* CoAu3Al6 in P3m1: r2SCAN meta-GGA C_abs/V of a small sphere in water (400–700 nm) 11 μm²/μm³, C_abs/V of a small sphere in water (700–1350 nm) 5.9 μm²/μm³
* Zn9Ru2La3 in Immm: r2SCAN meta-GGA G-modulus 28.5 GPa, Young's modulus 75.7 GPa, Poisson ratio (ν) 0.33, ρ 7.61 g/cc, bulk modulus (K) 70.4 GPa, Ranganathan–Ostoja-Starzewski anisotropy index 1.3
* Ag2TlPO4 in I222: r2SCAN meta-GGA energy separation ΔE to the next valence band 0.65 eV
* V5BiO10 in P1: HSE06 hybrid DFT largest sphere-integrated V moment magnitude 1.45 Bohr magnetons